DFT results

HSE06 on r²SCAN geometries gives the 24 Zn atoms in amorphous InGaZnO4 of low density (4.75 g/cm³) (defect-free, quenched sample 1) (remark: such values missed their lab check; a learned potential made the glass) a mean size of the quadrupole coupling C_Q of ⁶⁷Zn (over all) of 30.4 MHz, a mean size of the quadrupole coupling C_Q of ⁶⁷Zn (over the 4 bonded to 3 O) of 55.8 MHz and a mean size of the quadrupole coupling C_Q of ⁶⁷Zn (over the 19 bonded to 4 O) of 25.7 MHz.